Computed values

1. near-interface oxygen vacancy in the Al2O3/Ga-terminated GaAs(001) stack, 0.1 Å into the amorphous Al2O3 from interface 1, the upper cation-terminated (001) face of GaAs against Al2O3: HISS (remark: one site in one model; one charge is only metastable; includes a wider rearrangement of the stack; a lower structure may be missing; the same calculation in HSE06 missed its lab check) thermodynamic charge transition level ε(+2/+1) referenced to the GaAs valence band maximum 1.70 eV
2. H_i near the HfO2/GaAs(110) interface, 1.9 Å into the GaAs from interface 2, the lower (110) face of GaAs against HfO2, bonded to 1 As + 1 Ga at charge +1, bonded to 1 Ga at charge -1: HSE06 (remark: one site in one model; a metastable level; its depth differs with its charge; this method missed its lab check) thermodynamic charge transition level ε(+1/0) referenced to the GaAs valence band maximum 1.03 eV, trap depth below the GaAs conduction band edge, +1/0 transition 0.21 eV, E(+1/0) − E_V, with E_V of amorphous HfO2 4.16 eV, E_c − E(+1/0), amorphous HfO2 1.40 eV